{"compound": "O vacancy with added 2 H near the interface of amorphous Al2O3 on β-Ga2O3(-201)", "system": "1.1 Å into the amorphous Al2O3 from interface 1", "method": "hybrid DFT (HSE06)", "remark": "one site in one model; a lower structure may be missing; the passivant doesn't stay bonded at the defect; a nearby site is lower; a lower state of another sort isn't counted; includes a wider rearrangement of the stack; its depth differs with its charge; not checked against measurements", "binding energy (positive if bound) relative to 2 separate atoms of interstitial H 5.3 Å into the amorphous Al2O3 (Fermi level at the VBM of β-Ga2O3) [eV]": -3.60}